Simulation summary

PET-OMat-S (machine-learned potential) run on orthorhombic MoPdGeSi in Pmn2_1, no. 31 (remark: doubtful: it relaxed to a cell whose proportions differ from the given one's by over 8%) finished: isotropic shear modulus μ (Hill approximation) = 51.55 GPa, Young's modulus (Voigt–Reuss–Hill average) = 138.7 GPa, isotropic Poisson ratio (VRH) = 0.346, aggregate compressional wave velocity VP = 5.218 km s⁻¹, transverse wave speed cT in a polycrystalline solid = 2.535 km s⁻¹, θD from elastic constants = 338.8 K
vdW-DF-C09 run on rhombohedral AlIrF6 in R-3, no. 148 finished: isotropic shear modulus μ (Hill approximation) = 46.61 GPa, Young's modulus (Voigt–Reuss–Hill average) = 116.2 GPa, largest normal-mode wavenumber at the simulation cell's Brillouin-zone center = 635.5 1/cm, mixing enthalpy with respect to R-3c IrF3 and R-3c AlF3 = 59.62 meV/atom, isotropic Poisson ratio (VRH) = 0.247, aggregate compressional wave velocity VP = 4.660 km s⁻¹
PET-OMAD-S (machine-learned potential) run on orthorhombic TiMo2 in Fmmm, no. 69 finished: isotropic shear modulus μ (Hill approximation) = 60.04 GPa, Young's modulus (Voigt–Reuss–Hill average) = 163.3 GPa, isotropic Poisson ratio (VRH) = 0.360, aggregate compressional wave velocity VP = 5.642 km s⁻¹, transverse wave speed cT in a polycrystalline solid = 2.637 km s⁻¹, θD from elastic constants = 355.5 K
SevenNet-l3i5 (machine-learned potential) run on monoclinic Mn6Bi3Se2S in C2/m, no. 12 (remark: not the ground state) finished: isotropic shear modulus μ (Hill approximation) = 20.77 GPa, Young's modulus (Voigt–Reuss–Hill average) = 54.09 GPa, largest normal-mode wavenumber at the simulation cell's Brillouin-zone center = 215.7 1/cm, mixing enthalpy with respect to R-3m Mn2BiS and R-3m Mn2BiSe = 13.43 meV/atom, isotropic Poisson ratio (VRH) = 0.302, aggregate compressional wave velocity VP = 3.063 km s⁻¹
DFT-PBEsol run on orthorhombic ordered InP0.8Sb0.2 in Imm2, no. 44 finished: isotropic shear modulus μ (Hill approximation) = 29.14 GPa, Young's modulus (Voigt–Reuss–Hill average) = 75.29 GPa, isotropic Poisson ratio (VRH) = 0.292, theoretical Vickers hardness (Hv, empirical model) = 4.401 GPa, aggregate compressional wave velocity VP = 4.434 km s⁻¹, transverse wave speed cT in a polycrystalline solid = 2.405 km s⁻¹
MACE-MPA-0 (machine-learned potential) run on monoclinic Ti2TaC2 in C2/c, no. 15 finished: isotropic shear modulus μ (Hill approximation) = 123.4 GPa, Young's modulus (Voigt–Reuss–Hill average) = 308.1 GPa, isotropic Poisson ratio (VRH) = 0.249, aggregate compressional wave velocity VP = 6.743 km s⁻¹, transverse wave speed cT in a polycrystalline solid = 3.899 km s⁻¹, θD from elastic constants = 558.1 K
PET-OMAD-S (machine-learned potential) run on orthorhombic W2Mo4RuAg in Pmmm, no. 47 finished: isotropic shear modulus μ (Hill approximation) = 81.37 GPa, Young's modulus (Voigt–Reuss–Hill average) = 221.0 GPa, isotropic Poisson ratio (VRH) = 0.358, aggregate compressional wave velocity VP = 5.318 km s⁻¹, transverse wave speed cT in a polycrystalline solid = 2.500 km s⁻¹, θD from elastic constants = 337.4 K
PET-OMAD-S (machine-learned potential) run on monoclinic NaLiZrSe3 in C2/m, no. 12 finished: isotropic shear modulus μ (Hill approximation) = 25.11 GPa, Young's modulus (Voigt–Reuss–Hill average) = 61.92 GPa, largest normal-mode wavenumber at the simulation cell's Brillouin-zone center = 272.5 1/cm, mixing enthalpy with respect to C2/m Na2ZrSe3 and C2/m Li2ZrSe3 = 4.392 meV/atom, isotropic Poisson ratio (VRH) = 0.233, aggregate compressional wave velocity VP = 3.986 km s⁻¹
DFT-HSE06 run on SrCaSnO4 in Pmc21 finished: isotropic shear modulus μ (Hill approximation) = 61.96 GPa, Young's modulus (Voigt–Reuss–Hill average) = 159.1 GPa, largest normal-mode wavenumber at the simulation cell's Brillouin-zone center = 621.4 1/cm, mixing enthalpy with respect to Pbam Ca2SnO4 and Pbam Sr2SnO4 = 8.756 meV/atom, isotropic Poisson ratio (VRH) = 0.283, aggregate compressional wave velocity VP = 6.218 km s⁻¹
PET-OMat-S (machine-learned potential) run on monoclinic Ni5Sn in C2/m, no. 12 finished: isotropic shear modulus μ (Hill approximation) = 62.49 GPa, Young's modulus (Voigt–Reuss–Hill average) = 167.7 GPa, isotropic Poisson ratio (VRH) = 0.342, aggregate compressional wave velocity VP = 5.273 km s⁻¹, transverse wave speed cT in a polycrystalline solid = 2.585 km s⁻¹, θD from elastic constants = 375.5 K
SevenNet-l3i5 (machine-learned potential) run on Pb3CdSn2S6 in C2/m finished: isotropic shear modulus μ (Hill approximation) = 15.84 GPa, Young's modulus (Voigt–Reuss–Hill average) = 39.53 GPa, isotropic Poisson ratio (VRH) = 0.248, aggregate compressional wave velocity VP = 2.756 km s⁻¹, transverse wave speed cT in a polycrystalline solid = 1.596 km s⁻¹, θD from elastic constants = 178.2 K
PET-OMat-S (machine-learned potential) run on orthorhombic CsMgCuSe2 in Cmme, no. 67 finished: isotropic shear modulus μ (Hill approximation) = 8.96 GPa, Young's modulus (Voigt–Reuss–Hill average) = 23.06 GPa, isotropic Poisson ratio (VRH) = 0.286, aggregate compressional wave velocity VP = 2.660 km s⁻¹, transverse wave speed cT in a polycrystalline solid = 1.455 km s⁻¹, θD from elastic constants = 156.0 K
PET-OMAD-S (machine-learned potential) run on monoclinic ordered Ga0.5Al0.5P in P2_1/m, no. 11 finished: isotropic shear modulus μ (Hill approximation) = 39.29 GPa, Young's modulus (Voigt–Reuss–Hill average) = 100.2 GPa, isotropic Poisson ratio (VRH) = 0.275, theoretical Vickers hardness (Hv, empirical model) = 5.933 GPa, aggregate compressional wave velocity VP = 6.274 km s⁻¹, transverse wave speed cT in a polycrystalline solid = 3.496 km s⁻¹
PET-OMat-S+D3(BJ) (machine-learned potential) run on cubic LiTaOsPb in F-43m, no. 216 finished: isotropic shear modulus μ (Hill approximation) = 72.50 GPa, Young's modulus (Voigt–Reuss–Hill average) = 191.4 GPa, C11 = 242.6 GPa, C12 = 144.2 GPa, C44 = 94.03 GPa, isotropic Poisson ratio (VRH) = 0.320
DFT-PBEsol run on tetragonal Cu2CdTiS4 in I-42m, no. 121 finished: isotropic shear modulus μ (Hill approximation) = 18.43 GPa, Young's modulus (Voigt–Reuss–Hill average) = 51.48 GPa, C11 = 100.4 GPa, C12 = 76.65 GPa, C13 = 73.06 GPa
Stillinger-Weber (force field) run on Hg2Zn3S2Te3 in R3m finished: isotropic shear modulus μ (Hill approximation) = 22.93 GPa, Young's modulus (Voigt–Reuss–Hill average) = 61.63 GPa, C11 = 101.0 GPa, C12 = 53.16 GPa, C13 = 46.20 GPa, C33 = 99.53 GPa
SevenNet-l3i5 (machine-learned potential) run on orthorhombic ZrRuAuZn in Pmmm, no. 47 finished: isotropic shear modulus μ (Hill approximation) = 35.65 GPa, Young's modulus (Voigt–Reuss–Hill average) = 99.48 GPa, isotropic Poisson ratio (VRH) = 0.395, aggregate compressional wave velocity VP = 4.292 km s⁻¹, transverse wave speed cT in a polycrystalline solid = 1.788 km s⁻¹, θD from elastic constants = 234.5 K
MACE-MPA-0 (machine-learned potential) run on trigonal ordered In0.5Al1.5NP in P3m1, no. 156 finished: isotropic shear modulus μ (Hill approximation) = 40.05 GPa, Young's modulus (Voigt–Reuss–Hill average) = 105.9 GPa, C11 = 140.3 GPa, C12 = 65.25 GPa, C13 = 72.33 GPa, C33 = 207.3 GPa
PET-MAD-S 1.6 (machine-learned potential) run on Ta3VW4 in Cmmm finished: isotropic shear modulus μ (Hill approximation) = 63.54 GPa, Young's modulus (Voigt–Reuss–Hill average) = 172.2 GPa, isotropic Poisson ratio (VRH) = 0.355, aggregate compressional wave velocity VP = 4.088 km s⁻¹, transverse wave speed cT in a polycrystalline solid = 1.939 km s⁻¹, θD from elastic constants = 256.0 K
rVV10 run on trigonal SnZnTe2 in P3m1, no. 156 finished: isotropic shear modulus μ (Hill approximation) = 11.02 GPa, Young's modulus (Voigt–Reuss–Hill average) = 28.80 GPa, C11 = 54.92 GPa, C12 = 23.59 GPa, C13 = 12.75 GPa, C33 = 29.96 GPa
PET-OMAD-S (machine-learned potential) run on Be2Si2Bi3Sb in C2 finished: isotropic shear modulus μ (Hill approximation) = 28.95 GPa, Young's modulus (Voigt–Reuss–Hill average) = 73.12 GPa, isotropic Poisson ratio (VRH) = 0.263, aggregate compressional wave velocity VP = 3.704 km s⁻¹, transverse wave speed cT in a polycrystalline solid = 2.100 km s⁻¹, θD from elastic constants = 234.6 K
PET-OMat-S (machine-learned potential) run on tetragonal Pd4CuGaP in P4/mmm, no. 123 finished: isotropic shear modulus μ (Hill approximation) = 54.50 GPa, Young's modulus (Voigt–Reuss–Hill average) = 146.4 GPa, C11 = 211.9 GPa, C12 = 143.7 GPa, C13 = 118.8 GPa, C33 = 219.2 GPa
PET-OMAD-S+D3(BJ) (machine-learned potential) run on hexagonal ordered Ga0.5Al0.5Se in P-6m2, no. 187 finished: isotropic shear modulus μ (Hill approximation) = 22.93 GPa, Young's modulus (Voigt–Reuss–Hill average) = 57.45 GPa, C11 = 95.09 GPa, C12 = 29.46 GPa, C13 = 14.65 GPa, C33 = 56.70 GPa
DFT-HSE06 run on tetragonal Sr2Pd in I4/mmm, no. 139 finished: isotropic shear modulus μ (Hill approximation) = 12.13 GPa, Young's modulus (Voigt–Reuss–Hill average) = 30.84 GPa, C11 = 61.18 GPa, C12 = 4.97 GPa, C13 = 9.01 GPa, C33 = 37.78 GPa